DFT results

Crystal, Symmetry, Case, Theory, Remark, Result
α-quartz SiO2(10-10) with a vicinal silanol density of 7.6 nm⁻², -, "etch step (*O)3SiF + Cl2(g) → (*O)2SiClF + *OCl (Cl2 breaking the Si-O back bond), 1.31 nm² supercell", HSE06-D3(BJ)//r2SCAN+rVV10, not checked against measurements; the reference surface relaxed to a lower form, adsorption energy E_ads before reaction (negative = exothermic) -0.32 eV; product energy relative to the separated reactants 2.51 eV; ΔEr for the best of the sites examined (separated reactants to product) 1.79 eV
the reaction Ta(CH3O)2(NH3)* → Ta(CH3O)2(NH2)* + H* on N-terminated ε-TaN(10-11), -, -, rev-vdW-DF2, -, transition-state N–H bond length for the bond being broken 1.37 angstrom; modulus of the imaginary harmonic frequency of the transition structure on a rigid slab 1347 cm⁻¹; net QTAIM charge on the adsorbate in the transition state 0.68 e; ZPVE correction to the forward barrier height -0.16 eV
W2C (tungsten semicarbide), #162, "Rh diffusion by exchange with a vacancy, substitutional on the W site, paired with a W vacancy, chemical potentials limited by the elemental phases or spontaneous vacancy formation, competing compounds neglected", RPBE on r2SCAN geometries, the same calculation in r2SCAN missed its lab check; diffusion in real samples may be far faster, diffusion activation energy at the equilibrium vacancy concentration under W-rich conditions 4.00 eV; diffusion activation energy at the equilibrium vacancy concentration under C-rich conditions 3.95 eV
H-terminated Ge(001)-(2×1), -, "reaction GaCH3(g) + H* → GaH(CH3)* (insertion in a surface bond) at a surface Sn atom next to Ge, surface cell area 2.56 nm²", RPBE//r2SCAN+rVV10, not checked against measurements, activation barrier relative to the adsorbed state 0.27 eV; TS energy vs. separated reactants 0.28 eV; reverse reaction barrier 1.29 eV
non-crystalline In–Ga–Zn oxide with [In]:[Ga]:[Zn] = 2:1:3, -, "O atom (bonded to 2 In, 1 Ga and 1 Zn; 3.80 Å from the defect) at interstitial H (charge +1; as a hydroxyl; nearest metals In at 2.5 Å, In at 2.7 Å, In at 2.8 Å, Zn at 2.9 Å and Zn at 3.1 Å)", DFT-r2SCAN, "not checked against measurements; a learned potential made the glass; without the cell's charged background, about 0.2 eV higher per unit of positive charge; with the core hole its sign may differ", O 1s BE shift (initial state only) vs. mean O BE of the defect-free film -0.04 eV; defect-induced initial-state shift in the O 1s binding energy of the same atom -0.04 eV
SiH4* → SiH3* + H* on Co/Si-terminated CoSi(100) with 2.6 acac per nm², -, "1.56 nm² cell, acac: acetylacetonate", optB88-vdW//rev-vdW-DF2, not checked against measurements, reaction energy with each species adsorbed separately 0.51 eV
ferroelectric Pca2_1 Hf0.5Zr0.5O2(001) film sandwiched between W(110) electrodes under short-circuit conditions, -, "8 cation planes thick, ordered alloy, bcc W strained to fit the film, abrupt single-domain model, polarization counted from cubic fluorite, with Zr in place of all the outermost cations at its top interface, polarized away from the top interface, at the interface that the polarization points away from", r2SCAN+rVV10, not checked against measurements, interplanar distance from the film's interfacial cation layer to the nearest electrode plane 2.81 angstrom; rumpling of the electrode's first atomic plane 0.24 angstrom; QTAIM charge per unit area on the closer half of the electrode 3.27 e/nm²; mean Bader charge on the outermost oxygen atoms of the film -1.26 e; z(outermost O) − z(outermost cations) in the film (z pointing outward) 1.51 angstrom
a-InGaO (In:Ga = 1:5), -, "12 In atoms, quenched, defect-free, sample ID 7", r2SCAN with semicore states, "such values missed their lab check, which had only other elements; a learned potential made the glass", absolute indium-115 quadrupolar coupling C_Q averaged over all indium atoms 227 MHz; mean absolute ¹¹⁵In C_Q of the 4 InO5 sites 218 MHz; mean absolute ¹¹⁵In C_Q of the 6 InO6 sites 194 MHz
extra Au atom in organosilicate glass (SiCOH) with one methyl group to each Si, -, "ensemble mean over amorphous models, lowest-energy site in each", r2SCAN+rVV10 on r2SCAN geometries, not checked against measurements; the glass is a bond-switching model; inside a band, charge-state transition level (2+/+) referenced to the VBM -0.66 eV
amorphous InGaZnO4 of low density (5.24 g/cm³), -, "O atom (bonded to 1 In, 1 Ga and 1 Zn; 2.77 Å from the defect) at an O vacancy (charge +2; the missing O was bonded to 1 In and 2 Ga; nearest metals Ga at 2.0 Å, In at 2.6 Å, Zn at 2.8 Å, Ga at 2.8 Å and Ga at 3.2 Å)", HSE06 on r2SCAN geometries, such values missed their lab check; a learned potential made the glass; includes a lasting rearrangement of the glass, ¹⁷O quadrupolar coupling constant C_Q 5.41 MHz
"substitutional Ni on Ru sites at the RuAl(110)/TaN(0001) interface (WC-type TaN, Ta-terminated)", -, "A = 1.51 nm² per solute, coincidence lattice of 6:10 surface meshes, azimuthal rotation 24.7°, TaN strained by 1.6% and -0.5%", DFT-r2SCAN, "not checked against measurements; an idealized interface, with no sites tried inside the TaN", energy change on moving the solute from a substitutional site in bulk RuAl to the most stable segregation site 0.03 eV
3C-SiC, F-43m, "Sc on Si's site, 3C polytype, charge 0, spin 1/2, about C3v symmetry, nucleus: Si with 4 C at 1.88 Å, 4.53 Å from the atom with the most spin, mean of 3 alike", DD-PBE0 on HSE06 geometries, the isotropic part lacks core polarization, isotropic part of the ²⁹Si hyperfine tensor -3.31 MHz; ²⁹Si anisotropic hyperfine parameter b (with A∥ = a + 2b) -1.80 MHz
AlAs (F-43m) with Si on 6.25% of the Al sites (1.4×10²¹ cm⁻³), -, "periodic array of neutral dopants, at the undoped r2SCAN lattice, no spin-orbit coupling", TASK on r2SCAN geometries, not checked against measurements, number of free electrons per dopant atom 1
non-crystalline In–Ga–Zn oxide with [In]:[Ga]:[Zn] = 3:1:1, -, "O atom (bonded to 4 In; 2.93 Å from the defect) at an O vacancy (charge +2; the missing O was bonded to 2 In and 1 Ga; nearest metals Ga at 2.1 Å, In at 2.2 Å, In at 2.3 Å, In at 3.2 Å and Zn at 3.3 Å)", HSE06 on r2SCAN geometries, such values missed their lab check; a learned potential made the glass; includes a lasting rearrangement of the glass, ¹⁷O quadrupolar coupling constant C_Q 1.94 MHz
HfO2/SiO2 on strained Si0.75Ge0.25(001) lattice-matched in plane to Si, -, O atom (bonded to 2 Si at 1.64 to 1.65 Å with an angle of 137°; 2.6 Å from the defect's centre; 0.2 Å into the Si0.75Ge0.25 from the Si0.75Ge0.25/SiO2 interface at the channel's lower face) at interstitial H (charge +1; 1.4 Å into the amorphous SiO2 from the Si0.75Ge0.25/SiO2 interface at the channel's lower face) in a stack, HSE06 ΔSCF, atoms' shifts narrowly missed their lab check; one small model of the interface; the alloy is an ordered stand-in; not converged with the cell's size, "ΔBE (O 1s, same atom, with defect minus without) 0.30 eV"
"hydroxylated monoclinic HfO2(-111), with 2.3 terminal OH and 2.3 bridging OH per nm²", -, "Cl atom (bonded to Sn, and to Hf of the surface; Cl-Sn 2.57 Å, Cl-surface Hf 2.64 Å) of intact adsorbed SnCl4, coverage 0.76 per nm²", HSE06 ΔSCF on r2SCAN+rVV10 geometries, "its lab check passed, but had no case like this; a bond of the surface opens", "EB(Cl 2p3/2) (adsorbate-free surface E_vac = 0, calibrated to one experimental line) 204.03 eV"
the reaction SiH3N(CH3)2* → N(CH3)2* + SiH3* on Ni/Si-terminated NiSi(111) precovered with 6.9 Cl per nm², -, 1.16 nm² cell, harmonic transition-state theory on r2SCAN+rVV10//rev-vdW-DF2, "the same calculation in rev-vdW-DF2 missed its lab check on clean surfaces' barriers; the layer rearranges into a higher form than its reference, and a lower one may exist; only an estimate, as no saddle converged; may be too fast, as any rise to the separated fragments isn't counted", "log10 of the forward rate coefficient in s⁻¹ at 200 °C -3.7; log10 of the forward rate coefficient in s⁻¹ at 300 °C -1.1; log10 of the forward rate coefficient in s⁻¹ at 400 °C 0.7; log10(reaction probability per collision from the gas) at 300 °C, site blocking by the layer ignored -12.1"
NH4⁺-assisted Si–N cleavage by aqueous HF2⁻ in the Si(CH3)2(NH2)-NHSiH3 model of SiCN, -, "3 more waters included explicitly, 1 mol dm⁻³ etchant with its components already associated, proceeds associatively", ωB97M-V/SMD//B3LYP-D4, "this method missed its lab check; the change with temperature is unreliable; probably overstates the barrier, as another protonated group would leave first; ωB97M-V's Si-N barriers are far below those from measured etch rates", Gibbs free energy barrier at 80 °C (largest rise from the reactants or any preceding minimum) 38.6 kJ mol⁻¹; per-bond log10 TST rate (rate in s⁻¹) for 1 M preassociated etchant at T = 80 °C 7.2
wurtzite gallium(III) nitride, #186, "Li(Ga)-Mn(Ga) associate, charge 0, spin 1, about Cs symmetry, nucleus: Ga with 4 N at 1.93 to 2.01 Å, 3.2 Å from the atom with the most spin, mean of 2 alike", DFT-HSE06, -, CQ(⁶⁹Ga) 20.1 MHz; EFG asymmetry (Vxx − Vyy)/Vzz 0.20; net unpaired spin inside the atomic Voronoi polyhedron 0.008 electrons; spin-up minus spin-down s occupation in the atom's PAW sphere 0.003 electrons; p contribution to the site's PAW-sphere spin magnetisation 0.006 electrons
hafnon (hafnium orthosilicate), -, point defect Ta(i), DFT-HSE06, "a lower state may be missing; spin-orbit coupling matters here, and is left out; less sure for a partly filled d or f shell; the host's gap may be too narrow; this method missed its lab check", charge-state transition level (+/−) referenced to the VBM 5.28 eV; charge-state transition level (+/−) under the CBM 1.97 eV; charge-state transition level (−/2−) referenced to the VBM 6.28 eV; charge-state transition level (−/2−) under the CBM 0.96 eV; charge-state transition level (4−/5−) referenced to the VBM 6.57 eV; charge-state transition level (4−/5−) under the CBM 0.67 eV
TiN(111) with a full layer of O on the sites of the next N layer and H on one O in three, -, "band of the O-H stretch of OH bonded to three Ti (4 modes per cell), 0.9 nm² supercell", rev-vdW-DF2, an idealized termination, average length of the stretching bonds 0.974 angstrom
Zn2SnO4 (P4122) with Ce on 25% of the Sn sites (3.1×10²¹ cm⁻³), -, "periodic array of neutral dopants, at the undoped r2SCAN lattice, no spin-orbit coupling", DFT-r2SCAN, not checked against measurements, "VBM energy of the doped crystal relative to the pristine VBM, after alignment at the host cores 0.002 eV; fraction of spectral weight preserved at the valence band edge 93 %; cerium character of the valence band edge 0.9 %; CBM shift upon doping, with host-core alignment 0.339 eV; CBM spectral weight 74 %; proportion of the CBM wavefunction residing on Ce 7.5 %"
amorphous In-Ga oxide (In:Ga = 3:1), -, "In atom (neighbours O at 2.14, 2.14, 2.16, 2.21, 2.22 and 2.25 Å; nearest metal In at 2.99 Å; 2.77 Å from the defect) at an O vacancy with one H 3.9 Å away (charge 0; as H on metal; the missing O was bonded to 1 In and 2 Ga; the metals nearest to the vacant site are Ga at 1.4 Å, In at 2.2 Å, In at 2.5 Å, In at 2.6 Å and In at 3.6 Å)", DFT-r2SCAN, a learned potential made the glass; this form is never the stable one in HSE06, s-like net spin within the atom's PAW radius 0.002 electrons; p spin population ρp inside the atom's PAW sphere 0.002 electrons; net spin of d character in the atom's projector augmented-wave sphere 0.002 electrons
zinc blende gallium(III) arsenide, -, "point defect W(i), total magnetic moment 2 μB for q = +2 and 1 μB for q = +1", DFT-r2SCAN, such energies were too low in their lab check, "vertical emission energy for radiative electron capture at charge state +2 0.53 eV; vertical electron photoionization energy of the defect in charge state +1 0.85 eV; vertical photoluminescence energy for hole capture at charge +1 0.11 eV; vertical optical ionization energy, hole to the valence band, initial charge state +2 0.43 eV"
P diffusion in fcc Ir (bulk), -, -, RPBE, the same calculation in r2SCAN missed its lab check, substitutional P energy relative to the most stable P site there 0.00 eV; energy of the P–vacancy pair on the Ir lattice sites above the P ground-state configuration there 0.66 eV
SiO2/Si(110) stack, -, O atom (bonded to 2 Si at 1.60 to 1.72 Å with an angle of 138°; 3.4 Å from the defect's centre; 0.1 Å into the amorphous SiO2 from the interface) at interstitial H (charge -1; 2.6 Å into the Si from the interface) in a stack, HSE06 ΔSCF, atoms' shifts narrowly missed their lab check; one small model of the interface, "ΔBE (O 1s, same atom, with defect minus without) -1.22 eV"
F_Se point defect in unsupported puckered 2D SnSe, -, -, DFT-HSE06, such values missed their lab check, "charge-state transition level (+/−) referenced to the VBM 1.11 eV; charge-state transition level (+/−) under the CBM 0.49 eV; Fermi-level position of the +1/-1 charge-state transition, with the vacuum level as zero -3.66 eV"
intermediate of the gas-phase oxidative addition Ir(C2H4)(acac) + CH4 → IrH(C2H4)(acac)(CH3), -, "singlet, with both the old and the new bonds; acac: acetylacetonate", PBE0-D3(BJ)//ωB97X-D3(BJ), not checked against measurements, ΔH_298 with respect to the isolated reactants -77.7 kJ mol⁻¹
P21/c monoclinic Hf0.5Zr0.5O2 with cation-site Sc (6.25%) and anion-site H (3.12%), -, "zero external stress, random alloy modelled by one Hf15Zr15Sc2O62H2 SQS", DFT-HSE06, not checked against measurements, ε∞ (mean) 4.38
amorphous Al2O3, -, "one triplet O2 molecule, at one cell's bottleneck, centred 1.2 Å from the nearest atom of the undisturbed glass, closest contact O to Al 2.02 Å", rev-vdW-DF2 on r2SCAN+rVV10 geometries, "not checked against measurements; a learned potential made the glass; bonds of the glass change; the search can miss sites where the gas takes an electron or reacts; for the intact gas, which may also react with the glass; what the saddle joins is unconfirmed; the barrier is only a lower bound for its path; the gas is partly an ion, which semilocal DFT favours; some of the gas's spin passes to the glass; a lower path may be missing", "overall permeation barrier along the optimal minimum-energy path (MEP) through the glass, referenced to the isolated gas species 4.03 eV; bottleneck energy of the easiest diffusion path through the glass, relative to the most stable site 2.97 eV"
amorphous phase of GeSe2, -, "reaction Ge-Se + H2 → Ge-H + H-Se of one molecule with one Ge-Se bond, one bond chosen as representative, 2.36 Å long, coordination 4 Se at the attacked Ge and 2 Ge at the leaving Se, angle at that Se 102°", r2SCAN+rVV10, a learned potential made the glass, calculated Γ-point band gap of the cell before the molecule is introduced 1.29 eV; calculated supercell band gap at Γ with the unreacted molecule nearby 1.30 eV; calculated Eg(Γ) at the transition state 1.12 eV; calculated zone-center band gap of the reacted supercell 1.35 eV
non-crystalline In–Ga–Zn oxide with [In]:[Ga]:[Zn] = 2:3:1, -, "O atom (bonded to 2 Ga and 2 Zn; 3.46 Å from the defect) at an O vacancy with one H 3.9 Å away (charge -1; as H on metal; the missing O was bonded to 1 In, 2 Ga and 1 Zn; the metals nearest to the vacant site are Zn at 1.5 Å, Ga at 1.8 Å, Ga at 2.1 Å, Zn at 2.6 Å and In at 3.6 Å)", HSE06 on r2SCAN geometries, "such values missed their lab check; a learned potential made the glass; metals trap two of the electrons, and in HSE06 such forms are almost never as stable as charge +1", ¹⁷O quadrupolar coupling constant C_Q -3.34 MHz